Simulation summary

HSE06 hybrid DFT predicts that SrCa₃Rh (Pm-3m) (remark: doubtful: it includes the strain energy of another functional's geometry) has a formation energy of -0.23 eV per atom.